First-principles data

compound  symmetry  method  result
Mg2Ag5In5  Pmmm  DFT (r2SCAN)  interband ε2 (0.5 eV) 111; interband ε2 (0.75 eV) 68; interband ε2 (1 eV) 36; interband ε2 (1.25 eV) 30; interband ε2 (1.5 eV) 26; interband ε2 (2 eV) 19
tetragonal Al₃Au₄Cu  I4/mmm, tetragonal  DFT (r2SCAN)  shear modulus 24.6 GPa; Young's modulus 69.9 GPa; Poisson ratio 0.42; density 12.4 g/cm³; hydrostatic bulk modulus 145 GPa; universal anisotropy index 8.3
monoclinic KDy(C₂O₄)(SO₄)·H₂O  P2₁/c, monoclinic  r²SCAN+rVV10  distance to the next valence band 0.00 eV
Cs4SnO4  P21/c  r²SCAN+rVV10  electron mass (at 7° from the normal to the ab plane) 0.37 m_e; electron mass (along b) 0.38 m_e; electron mass (at 7° from a) 0.41 m_e
LaMg6Zn2  P4/mmm  DFT (r2SCAN)  nearest neighbours (Zn–Zn) 2.42 Å; nearest neighbours (Mg–Zn) 2.75 Å; nearest neighbours (Mg–Mg) 3.14 Å; nearest neighbours (La–Zn) 3.43 Å
Nb6V2W  P-1  DFT (r2SCAN)  mean Bader charge (Nb) 0.06 e; mean Bader charge (V) 0.19 e; mean Bader charge (W) -0.77 e
triclinic C₁₈H₂₄CuN₁₂O₁₀V₂  P-1, triclinic  r²SCAN+rVV10  effective density of valence states at 300 K 4.7e+20 per cm³; distance to the next valence band of its spin 0.18 eV; distance to the valence top of the other spin 0.21 eV
orthorhombic Au₂Ag₃Pd₃  Pmmm, orthorhombic  DFT (r2SCAN)  shear modulus 38.4 GPa; Young's modulus 106 GPa; Poisson ratio 0.38; density 13.2 g/cm³; hydrostatic bulk modulus 143 GPa; universal anisotropy index 1.6
triclinic FeSeO₄F  P-1, triclinic  r²SCAN+U shifted to the HSE06 gap  refractive index at 589 nm (at 42° from c) 1.82; refractive index at 589 nm (at 23° from b) 1.87; refractive index at 589 nm (at 35° from a) 1.88
NaRaBO3  C2/m  hybrid DFT (HSE06)  calculated band gap 5.24 eV
YPd2Ag3  P6/mmm  DFT (r2SCAN)  nearest neighbours (Ag–Ag) 2.68 Å; nearest neighbours (Pd–Ag) 2.78 Å; nearest neighbours (Y–Pd) 3.09 Å
triclinic C₂₀H₁₄S₂  P-1, triclinic  r²SCAN+rVV10  mean Bader basin volume (C) 10.9 Å³; mean Bader basin volume (H) 6.5 Å³; mean Bader basin volume (S) 28.4 Å³